First-principles data

Au4In7Sb in Amm2 (at 1 GPa) was studied in rVV10, where its N(E) within ~0.4 eV of E$_F$ equals 0.320 states/eV per atom.
ZrTa$_2$ in I4/mmm, No. 139 (uniaxial [001] strain of +3%, laterally clamped) was studied in DFT-PBEsol (remark: without LO-TO splitting), where its highest Γ-point phonon frequency equals 159 cm-1.
MoAg in Cmmm, No. 65 was studied in AM05, where its computed bandgap energy equals 0.00 eV.
Within DFT-PBE, PbCd4Se5 in Imm2 (+1.5% biaxial strain in the (010) plane, other dimensions held) is found to have an average nearest-neighbor distance ⟨d$_{NN}$⟩ of 2.736 Å, a shortest Se nearest-neighbour distance of 2.703 Å and a maximum distance from Se to its first-shell neighbors of 3.030 Å.